Within DFT-PBEsol, ThSnTe3 in P21/m is found to have a transverse speed of sound in a polycrystal of 1.791 km/s and an elastic Debye temperature of 185.3 K.